tetragonal Sn₂Ag₃Ni₃ (P4̄m2) by DFT (LDA) => volume 14.6 A^3/atom
RbTaO3 (R3m) by DFT (LDA) => ΔEf -2.95 eV/atom